Simulation summary

| formula | symmetry | system | theory | remark | formation enthalpy [eV atom⁻¹] |
|---|---|---|---|---|---|
| Ga4AlSb2As3 | #44 | - | PET-MAD-S 1.6 (machine-learned potential) | - | -0.36 |
| Ba2SnTiO6 | P4/mmm | started as Pmm2 | DFT-LDA | - | -3.11 |
| Cr2NiZn | #123 | - | DFT-LDA | - | 0.09 |
| Li3TaSe4 | #121 | - | AM05 | doubtful: it includes the strain energy of another functional's geometry | -0.94 |
| CoRuNi2Cu8 | I4/mmm | - | optB88-vdW | doubtful: it includes the strain energy of another functional's geometry | 0.11 |
| cubic perovskite AgZnF3 | - | - | HSE06 hybrid DFT | doubtful: it includes the strain energy of another functional's geometry | -1.91 |
| Hf4CoNi3Si4 | #25 | - | DFT (PBEsol) | - | -0.46 |
| Pb6Ge3Si5 | R3m | - | r2SCAN meta-GGA | - | 0.32 |